Computed values

We ran r2SCAN+rVV10 on P21/m HfS3(001) on P42/mnm MgF2(110) and found that its separation work is 0.213 J/m2, its shortest nearest-neighbor distance across the interface is 2.91 Å and its interfacial dipole energy is -0.0110 eV.